Computed values

GGA-PBEsol gives cadmoselite (cadmium selenide) (+4.5% [0001]/[11-20] shear strain) a me* of 0.05 m₀. Experimentally, unstrained CdSe (P63mc) has an electron mass of 0.13 m_e (at Γ). r²SCAN gives triclinic ordered Sr₀.₅Ca₀.₅Ti₂O₅ in P1 (remark: doubtful) a me* of 1.31 m₀. HSE12s gives tetragonal MgAg₂MoSe₄ in I-4 (remark: not the ground state; doubtful) a me* of 0.64 m₀. HLE17 gives tetragonal BeMnTe₂ in I-42d a me* of 2.28 m₀. GGA-PBEsol predicts that hexagonal InAlS₃ in P6₃/mmc ((10-10) in-plane biaxial strain of -2%) has a me* of 0.15 m₀. r²SCAN predicts that BaSrTl4Te4 in P2/m has a me* of 0.42 m₀. r²SCAN+SOC gives Pb2ZrO2Se2 in I4/mmm a me* of 0.34 m₀. GGA-PBEsol predicts that monoclinic MgHg₂S₃ in Cc has a me* of 0.09 m₀. HSE predicts that monoclinic ordered K₀.₅Rb₂.₅CuBr₂ in C2/m has a me* of 0.67 m₀. vdW-DF3-opt1 gives La2PbI2 in R-3m (remark: doubtful: the gap is so narrow that the bands may be inverted) a me* of 0.31 m₀. r²SCAN+D3(BJ) gives RhTeCl in C2/m (remark: doubtful) a me* of 0.47 m₀. DFT-LDA gives triclinic C₂₀H₁₇ClN₂O₄ in P1 (remark: doubtful) a me* of 5.96 m₀. HISS gives trigonal UBi₂O₆ in P-3m1 (biaxially strained by +3% in the (0001) plane, cell otherwise fixed) a me* of 3.70 m₀. optB88-vdW predicts that orthorhombic ordered Ga₀.₂₅Al₀.₇₅P₀.₅Sb₀.₅ in Amm2 (uniaxial [001] strain of -2%) has a me* of 0.14 m₀. r²SCAN+rVV10 gives orthorhombic ordered Mg₀.₅Cd₀.₅PbO₂ in Pmm2 (using the MgCdSn₂O₄ cell parameters) (remark: doubtful) a me* of 0.47 m₀. GGA-PBEsol predicts that BeAg2TiTe4 in Ama2 has a me* of 0.64 m₀.